Calculated properties

r²SCAN gives IrNbSi [Pnma] a total magnetic moment per atom of 0.00 μB/atom. r²SCAN predicts that CuIrLi2 [P-6m2] has a total magnetic moment per atom of 0.00 μB/atom. r²SCAN gives Cd2P3I [C2/c] a total magnetic moment per atom of 0.00 μB/atom. r2SCAN+rVV10 predicts that AgCs3O [P6_3/mmc] has a total magnetic moment per atom of 0.00 μB/atom. r²SCAN gives TaNaTeS [R3m] a total magnetic moment per atom of 0.00 μB/atom. r²SCAN predicts that LaCaH5 [R3m] has a total magnetic moment per atom of 0.00 μB/atom. HSE predicts that Hg2CaB6O12 [C2] has a total magnetic moment per atom of 0.00 μB/atom. r²SCAN predicts that AlZnAu [F-43m] has a total magnetic moment per atom of 0.00 μB/atom. GGA-PBEsol predicts that RbAuH2 [P63/mmc] has a total magnetic moment per atom of 0.00 μB/atom. r²SCAN gives Ruddlesden-Popper Al2Gd2SrO7 a total magnetic moment per atom of 0.00 μB/atom. r²SCAN gives Os2PrB2 [Fddd] (remark: 4f moments left out) a total magnetic moment per atom of 0.00 μB/atom. r2SCAN+rVV10 gives Hg2MoO2F4 [C2] a total magnetic moment per atom of 0.00 μB/atom. GGA-PBEsol gives AlPdSi [F-43m] a total magnetic moment per atom of 0.00 μB/atom. r²SCAN predicts that AuMgGe [F-43m] has a total magnetic moment per atom of 0.00 μB/atom. r²SCAN predicts that Li6SiSb [P4/mmm] has a total magnetic moment per atom of 0.00 μB/atom. r2SCAN+rVV10 gives GaCsI4 [I-42m] a total magnetic moment per atom of 0.00 μB/atom.